Computed values

| Formula | Space group | Method | Hyperbolic bandwidth [eV] | Average interband contribution to Im(ε) in the 800–2500 nm range |
|---|---|---|---|---|
| La2Pd5Au5 | Pmmm | r²SCAN | 0.00 | 38 |